Calculated properties

Sr2Pt5Si4 in Fmmm; r2SCAN; width of hyperbolic range: 0.00 eV; mean interband ε2 from 800 to 2500 nm: 31
intermetallic VPd2Au2 in I4/mmm; r2SCAN; electrons per atom (filled shells, V 3d): 3.7; band centre from the Fermi level (filled shells, V 3d): -1.75 eV; electrons per atom (filled shells, Pd 4d): 9.3; band centre from the Fermi level (filled shells, Pd 4d): -3.11 eV; electrons per atom (filled shells, Au 5d): 9.7; band centre from the Fermi level (filled shells, Au 5d): -4.25 eV
intermetallic W4Fe3 in P6/mmm; r2SCAN; formation energy: 0.16 eV/atom
MgFeGa4O8 (magnesium iron gallium oxide) in Cm; r2SCAN+U; Curie Weiss temperature: -25 K